- Zr2SnPtS8 (space group C2/m): DFT-r2SCAN average electron effective mass 0.44 m0